Calculated properties

hcp Ru (11-22)[1-100] symmetric tilt grain boundary containing In, one solute atom per 0.95 nm²
functional: DFT-PBEsol
remark: only its sign in r2SCAN was checked against measurements
Rice-Wang change in the work of separation per solute atom (negative if embrittling) (solute at its most stable site on either fracture surface): -2.23 eV

gas-phase dissociative ionization e⁻ + S(OH)(OtBu) → S(OH)⁺ + OtBu + 2 e⁻
functional: ωB97M-V//ωB97X-D3(BJ)
remark: not checked against measurements
thermochemical threshold energy at 0 K: 12.26 eV

Zn2SiO4 glass, reaction Zn-O + H2 → Zn-H + H-O of one molecule with one Zn-O bond, at one 3.36 Å bond picked for a low transition state, with the attacked Zn bonded to 3 O, and the leaving O to 1 Si and 2 Zn at angles of 65°, 113° and 139° to the bond
functional: r²SCAN+rVV10
remark: a learned potential made the glass; reducing the cations instead may be far more favourable; the attacked bond doesn't fully break; a higher saddle may lie on the way
calculated gap of the cell at Γ (at the transition state): 2.77 eV

bare monoclinic HfO2(-111), surface Hf atom (bonded to 5 O, and to N of the adsorbate; 1.1 Å below the adsorbate-free surface's top heavy atom) beside the adsorbed product of the step Hf(NMe2)3* → Hf(NMe2)2* + NMe2* (earlier: Hf(NMe2)4 dissociates at its bond to NMe2), coverage 0.76 per nm²
functional: HSE06 ΔSCF on r²SCAN+rVV10 geometries
remark: its lab check passed, but had no case like this; its calibration, in a metal, may not carry over; the product may have lower forms; less sure for a transition metal in a compound
core-level Hf 4f7/2 binding energy (from the vacuum level of the adsorbate-free surface, calibrated to one measured line): 21.54 eV